{"compound": "Cu₃C", "space_group": "P6₃22, no. 182", "method": "DFT (PBEsol)", "bulk modulus [GPa]": 151}
{"compound": "CsMg₄PAs₂", "space_group": "P4/mmm, no. 123", "method": "mBJ", "mean electron mass [m_e]": 0.41}
{"compound": "Sn₃PbGe₈", "space_group": "Cm, no. 8", "method": "DFT (PBEsol)", "longitudinal speed of sound in a polycrystal [km/s]": 3.994, "transverse speed of sound in a polycrystal [km/s]": 2.266, "elastic Debye temperature [K]": 250.2}
{"compound": "Th₂As₂Se", "space_group": "P-3m1, no. 164", "method": "LDA+SOC", "volume [Å³/atom]": 26}
{"compound": "Ti₂Nb₂Ru", "space_group": "I4/mmm, no. 139", "method": "r2SCAN meta-GGA", "energy of formation [eV/atom]": -0.3}
{"compound": "ZrNbIn", "space_group": "I4mm", "method": "HSE03", "theoretical band gap [eV]": 0.0}
{"compound": "ScAgZnAl", "space_group": "F-43m, no. 216", "method": "DFT (PBEsol)", "bulk modulus [GPa]": 101}
{"compound": "BeHg₂ZnTe₄", "space_group": "R3m, no. 160", "system": "(10-10) in-plane biaxial strain of +2.4%", "method": "r2SCAN meta-GGA", "lattice constant a [Å]": 4.352, "lattice constant c [Å]": 44.72, "density [g/cm³]": 6.554, "mean distance to the nearest neighbour [Å]": 2.664, "shortest distance from Te to its first shell of neighbours [Å]": 2.468, "longest distance from Te to its first shell of neighbours [Å]": 2.843}